First-principles data

r²SCAN + T-matrix and Boltzmann transport predicts that Fe_i in β-gallia (space group C2/m) (charge +3, 5 unpaired electrons, no free-carrier scattering, 1×10²⁰ defects/cm³, axes b < c < a) (remark: this method missed its lab check on dopants that give free carriers; the defect's scattering is probably a little low; leaves out scattering by the defect's spin or reorientation) has a lattice thermal conductivity κ_lat in the [100] direction at 300 K of 9.64 W m-1 K-1, a phonon thermal conductivity in the b direction at 300 K of 14.0 W m-1 K-1 and a lattice thermal conductivity perpendicular to the ab plane at 300 K of 12.3 W m-1 K-1.